With PBEsol, we obtain for a (10-10)-oriented FeB4 surface (No. 194) (d_slab = 9.9 Å) a net spin moment of 0.10 μ_B/atom.
With HSE12, we obtain for a (0 0 1)-oriented TlI3 surface (No. 62) (d_slab = 4.8 Å) a computed band-gap energy of 3.07 eV.